| formula | space group | system | functional | remark | result |
|---|---|---|---|---|---|
| SrAlSi(11$\bar{2}$0) slab | P$\bar{6}$m2, No. 187 | 4.2 Å film | WC | doubtful | mean density of states in a window of roughly ±0.2 eV centred on E$_{F}$ 1.137 states/eV per atom |
| 1T-tantalum disulfide | P$\bar{3}$m1, No. 164 | - | rVV10 | - | mean density of states in a window of roughly ±0.2 eV centred on E$_{F}$ 0.548 states/eV per atom; Fermi-surface average of v$_{F}$ 4.898 10⁵ m/s |
| monoclinic Nb$_{6}$C$_{5}$(110) slab | - | 9.0 Å film | DFT (PBE) | - | mean density of states in a window of roughly ±0.2 eV centred on E$_{F}$ 0.495 states/eV per atom |
| Ti3NbCN3 | Cm | (010) surface, 7.5 Å film | r2SCAN meta-GGA | - | mean density of states in a window of roughly ±0.2 eV centred on E$_{F}$ 0.440 states/eV per atom |
| SnPtS2Se2 | C2/m | - | DFT-LDA | doubtful | mean density of states in a window of roughly ±0.2 eV centred on E$_{F}$ 0.070 states/eV per atom |
| AgO$_{4}$I(001) slab | I4$_{1}$/a, No. 88 | 5.8 Å film | DFT-LDA | doubtful: this method may have relaxed the cell to another structure than the given one | mean density of states in a window of roughly ±0.2 eV centred on E$_{F}$ 0.304 states/eV per atom |
| ThCr2Si2-type CeNi$_{2}$As$_{2}$ | - | - | DFT (PBEsol) | doubtful | mean density of states in a window of roughly ±0.2 eV centred on E$_{F}$ 1.263 states/eV per atom; spin polarization ratio near the Fermi energy 27.39 % |
| CuZnSe$_{2}$(11$\bar{2}$0) slab | R3m, No. 160 | 7.8 Å film | r2SCAN meta-GGA | - | mean density of states in a window of roughly ±0.2 eV centred on E$_{F}$ 0.531 states/eV per atom |
| LiBi(110) slab | P4/mmm, No. 123 | 7.1 Å film | DFT (PBE) | doubtful | mean density of states in a window of roughly ±0.2 eV centred on E$_{F}$ 0.501 states/eV per atom |
| L10 MnGa(110) slab | - | 15.1 Å film | DFT (PBE) | - | mean density of states in a window of roughly ±0.2 eV centred on E$_{F}$ 0.602 states/eV per atom; spin polarization ratio near the Fermi energy -8.15 %; maximum local spin moment 3.029 μB |
| TaWMoS$_{6}$ | Cm, No. 8 | sheet, 2 layers | DFT-LDA | - | mean density of states in a window of roughly ±0.2 eV centred on E$_{F}$ 0.318 states/eV per atom |
| ReTe2 | Pa-3 | (001) surface, 6.5 Å film | DFT (PBEsol) | - | mean density of states in a window of roughly ±0.2 eV centred on E$_{F}$ 0.552 states/eV per atom |
| CsCl-type CoFe(110) slab | - | 7.9 Å film | DFT (PBE) | - | mean density of states in a window of roughly ±0.2 eV centred on E$_{F}$ 0.619 states/eV per atom; spin polarization ratio near the Fermi energy -58.55 %; maximum local spin moment 2.905 μB |
| FeNi$_{2}$(110) slab | I4/mmm, No. 139 | 5.3 Å film | AM05 | - | mean density of states in a window of roughly ±0.2 eV centred on E$_{F}$ 1.233 states/eV per atom; maximum local spin moment 3.001 μB |
| nickel monosilicide(010) slab | Pmmn, No. 59 | 8.2 Å film | DFT (PBEsol) | - | mean density of states in a window of roughly ±0.2 eV centred on E$_{F}$ 0.298 states/eV per atom |
| TaSiC2 | P63mc | (11-20) surface, 8.0 Å film | RPBE | - | mean density of states in a window of roughly ±0.2 eV centred on E$_{F}$ 0.331 states/eV per atom |